We ran DFT-PBE on Hf2Ti2Si3Ge (Pm) (remark: doubtful: it includes the strain energy of another functional's geometry) and found that its formation energy is -0.7 eV per atom.
We ran DFT-PBE on In2PAs (R3m) and found that its volume is 28 Å³ per atom.